First-principles data

According to DFT (LDA), ilmenite-type ZnSnO3 (R-3) (remark: doubtful) has a hole mass (harmonic mean over directions) of 2.495 m_e.

At the DFT-PBE level, Mn2Fe3CoNi4 (P4mm) shows a density of 8.539 g/cm³, a mean distance to the nearest neighbour of 2.477 Å, a lattice constant a of 2.494 Å, a lattice constant c of 17.85 Å and a mean distance from the Co site to its 12 nearest neighbours of 2.472 Å.